Simulation summary

a-(La$_{2}$O$_{3}$)$_{0.408}$(SiO$_{2}$)$_{0.592}$ | r2SCAN+rVV10 (remark: a learned potential made the glass) | specific heat capacity in the harmonic approximation at 100 K: 0.192 J/g·K | specific heat capacity in the harmonic approximation at 150 K: 0.272 J/g·K | specific heat capacity in the harmonic approximation at 200 K: 0.331 J/g·K | specific heat capacity in the harmonic approximation at 250 K: 0.376 J/g·K | specific heat capacity in the harmonic approximation at 300 K: 0.410 J/g·K | specific heat capacity in the harmonic approximation at 400 K: 0.458 J/g·K
amorphous Hf2Si2O5N2, Al on Hf's site, mean over sites | HSE06 (remark: this method missed its lab check in oxides; a learned potential made the glass; only 3 of 6 sites gave a value) | vertical trap level above the valence band edge for q = 0 → -1: 2.08 eV | vertical transition level (0 → -1), depth below the conduction band minimum: 2.33 eV
a-Al$_{2}$O$_{3}$–Y$_{2}$O$_{3}$ (78 mol% Al$_{2}$O$_{3}$, 22 mol% Y$_{2}$O$_{3}$) | r2SCAN+rVV10 (remark: a learned potential made the glass) | average BEC of Al: 2.73 e | average BEC of O: -1.94 e | average BEC of Y: 3.59 e
amorphous Ge40Ga11Se49 | r2SCAN+rVV10 (remark: a learned potential made the glass; its conductivities tend to be high) | Cahill-Pohl lower limit to the thermal conductivity at 300 K: 0.40 W/m-K | high-temperature minimum thermal conductivity (Cahill model): 0.41 W/m-K | longitudinal sound velocity v$_{l}$: 3.05 km s⁻¹ | transverse sound velocity: 1.69 km s⁻¹
a-O$_{66.67}$Hf$_{16.67}$Si$_{16.67}$, H substituting for O, average over sites, Fermi level at the valence band maximum, referenced to the H$_{2}$ and O$_{2}$ molecules | HSE06 (remark: this method failed its lab check; a learned potential made the glass) | defect formation enthalpy in charge state +1: 1.30 eV | defect formation enthalpy in charge state 0: 5.97 eV | defect formation enthalpy in charge state -1: 10.41 eV
amorphous Si57B43 at 2.171 g/cm³ | r2SCAN+rVV10 (remark: a learned potential made the glass; this method failed its lab check; its conductivities tend to be low) | Allen-Feldman thermal conductivity at 100 K: 0.401 W/m-K | Allen-Feldman thermal conductivity at 150 K: 0.547 W/m-K | Allen-Feldman thermal conductivity at 200 K: 0.632 W/m-K | Allen-Feldman thermal conductivity at 250 K: 0.684 W/m-K | Allen-Feldman thermal conductivity at 400 K: 0.754 W/m-K | Allen-Feldman thermal conductivity at 500 K: 0.773 W/m-K
a-Hf$_{0.6}$La$_{0.4}$O$_{0.79}$N$_{0.67}$ | r2SCAN+rVV10 (remark: a learned potential made the glass; this method failed its lab check; its conductivities tend to be low) | diffuson thermal conductivity (Allen-Feldman) at 300 K: 0.722 W/m-K | thermal diffusivity (300 K): 0.337 mm²/s
amorphous Si3N4, interstitial F | HSE06 (remark: this method missed its lab check in oxides; a learned potential made the glass; only 2 of 6 sites gave a value) | 1σ site-to-site variation in the vertical trap level above E$_{V}$, charge state change 0 to -1: 0.08 eV